DFT results

DFT (PBEsol) predicts that HfZr3In2 (space group P-3m1, no. 164) (remark: without LO-TO splitting) has a highest Γ-point phonon frequency of 208 1/cm. r2SCAN meta-GGA predicts that Al4PAs3 (space group Amm2, no. 38) (remark: without LO-TO splitting) has a highest Γ-point phonon frequency of 404 1/cm. BEEF-vdW predicts that Y3TaSe7 (space group Cmcm, no. 63) (remark: without LO-TO splitting) has a highest Γ-point phonon frequency of 267 1/cm. HSE06 hybrid DFT gives Pb2MgSnTe4 (space group R3m, no. 160) (ε_biax = +1% in the (11-20) plane) (remark: without LO-TO splitting) a highest Γ-point phonon frequency of 200 1/cm. r2SCAN meta-GGA predicts that LaSb2O4Br (space group P4/mmm, no. 123) (remark: without LO-TO splitting) has a highest Γ-point phonon frequency of 523 1/cm. HSE06 hybrid DFT predicts that Rb3YCl6 (space group R-3, no. 148) (constrained to the Rb3YBr6 lattice) (remark: without LO-TO splitting) has a highest Γ-point phonon frequency of 238 1/cm. GFN1-xTB (tight binding) predicts that InAlPAs (space group Pmm2, no. 25) (+1.5% axial strain along [001] at fixed cross-section) (remark: without LO-TO splitting) has a highest Γ-point phonon frequency of 383 1/cm. DFT (PBEsol) predicts that MgZnSe2 (space group R-3m) (+2% biaxial strain in the (0001) plane) (remark: without LO-TO splitting) has a highest Γ-point phonon frequency of 260 1/cm. DFT (PBEsol) predicts that Ti2AgPtGa2 (space group P-6m2, no. 187) (remark: without LO-TO splitting) has a highest Γ-point phonon frequency of 277 1/cm. DFT (PBEsol) predicts that NbTaW2Si2 (space group Fmm2) (on the lattice of HfTaW2Si2) (remark: without LO-TO splitting) has a highest Γ-point phonon frequency of 445 1/cm. DFT (PBEsol) predicts that MnAu2Ga (space group Fm-3m) (on the lattice of MnCu2Ga) (remark: without LO-TO splitting) has a highest Γ-point phonon frequency of 282 1/cm. vdW-DF3-opt2 gives CH4 (space group I-43m, no. 217) (under an applied pressure of 0.5 GPa) (remark: without LO-TO splitting) a highest Γ-point phonon frequency of 3085 1/cm. r2SCAN meta-GGA gives CsCl-type LaZn (space group Pm-3m) (remark: without LO-TO splitting) a highest Γ-point phonon frequency of 116 1/cm. DFT (PBEsol) predicts that ZnTa2O6 (space group C2/m, no. 12) (remark: without LO-TO splitting) has a highest Γ-point phonon frequency of 855 1/cm. r2SCAN meta-GGA gives NbVAu2 (space group P4/mmm, no. 123) (ε_biax = +1.5% in the (110) plane) (remark: without LO-TO splitting) a highest Γ-point phonon frequency of 195 1/cm. HSE06 hybrid DFT predicts that SrAg2PbCl6 (space group R-3, no. 148) (-0.75% uniaxial strain parallel to [1-100]) (remark: without LO-TO splitting) has a highest Γ-point phonon frequency of 224 1/cm.